Within harmonic transition-state theory on RPBE//rev-vdW-DF2, cyclo[C(CH₂CH₃)CH(O)CHCHCHCH]* + * → cyclo[C(CH₂CH₂)CH(O)CHCHCHCH]* + H* over Ru(101̄1) is found to have a log10 of the forward rate constant in s⁻¹ at 200 °C of 5.0, a log10 of the forward rate constant in s⁻¹ at 300 °C of 6.2, a log10 of the forward rate constant in s⁻¹ at 400 °C of 7.0 and a base-10 logarithm of the per-site reverse rate constant in s⁻¹ at 300 °C and unit coverages of 6.3.